DFT results

monoclinic Ti11Na4O24 [C2/m]; r2SCAN meta-GGA; high-frequency dielectric constant ε∞: 4.82; lowest optic-mode frequency ω_opt,min: 30 cm⁻¹; highest zone-centre phonon wavenumber with the longitudinal-optical (LO) correction: 1005 cm⁻¹; Na vibrational wavenumber (in phase with its own images): 127 cm⁻¹
orthorhombic ZnSeS2 [Ama2]; r2SCAN meta-GGA (remark: without LO-TO splitting); highest phonon wavenumber at q = 0 (without LO–TO splitting): 369 cm⁻¹